Calculations on Th₃Ni₃Sb₄ in No. 220 with r2SCAN+rVV10 yield a net moment of 0.00 μB/atom.
Calculations on NbFeBeAl in No. 216 with r²SCAN yield a net moment of 0.00 μB/atom.
Calculations on AgScS₂ in No. 122 with r²SCAN yield a net moment of 0.00 μB/atom.
Calculations on Ta36HgSi17C18 in P-6m2 with r²SCAN yield a net moment of 0.00 μB/atom.
Calculations on CoPdGe₂ in No. 26 with r²SCAN yield a net moment of 0.00 μB/atom.
With r²SCAN, we obtain for NiInRh2O6 in R3 a net moment of 0.10 μB/atom.
With r2SCAN+rVV10, we obtain for Ba₆PtBi₂ in No. 71 a net moment of 0.00 μB/atom.
Calculations on Cd₄S₃Cl₂ in No. 119 with r2SCAN+rVV10 yield a net moment of 0.00 μB/atom.
Calculations on SrMg₂Br₆ in No. 162 with r²SCAN yield a net moment of 0.00 μB/atom.
Calculations on NaBaO(OH) in No. 4 with r2SCAN+rVV10 yield a net moment of 0.00 μB/atom.
Calculations on Zn₂VO₄ in No. 74 with HSE yield a net moment of 0.00 μB/atom.
With r²SCAN, we obtain for Nd₂Ni₂In in No. 141 (remark: 4f moments left out) a net moment of 0.00 μB/atom.